DFT results

LiNd3CuHf(SO4)4(TeO3)4 in P1 by HSE06 => density 5.03 g/cm³, decomposition energy (negative if stable) 25 meV/atom
Mn2Ti3SnO12 in Cmmm by r2SCAN+U => density 5.04 g/cm³, decomposition energy (negative if stable) 28 meV/atom
InTe in R-3m by r2SCAN+rVV10 => density 5.60 g/cm³, decomposition energy (negative if stable) -37 meV/atom, E_coh 3.01 eV per atom; vs experiment: InTe (I4/mcm): density = 6.29 g/cm³ (298 K)
KNb5O8 in C2/m by r²SCAN => density 5.75 g/cm³, decomposition energy (negative if stable) 77 meV/atom, E_coh 6.47 eV per atom
FeAl2Te4 in R-3m by r2SCAN+rVV10 => density 4.98 g/cm³, decomposition energy (negative if stable) 63 meV/atom, E_coh 3.55 eV per atom
CdZnSiO4 in Pnma by r²SCAN => density 5.37 g/cm³, decomposition energy (negative if stable) 26 meV/atom, E_coh 4.80 eV per atom
D019 WIr3 in P63/mmc by r2SCAN+rVV10 => density 22.04 g/cm³, decomposition energy (negative if stable) -67 meV/atom, E_coh 8.17 eV per atom, Fermi-level density of states 0.49 per eV per atom
ordered SiSe0.5S1.5 in I41/acd by r²SCAN => density 2.56 g/cm³, decomposition energy (negative if stable) 11 meV/atom, E_coh 4.15 eV per atom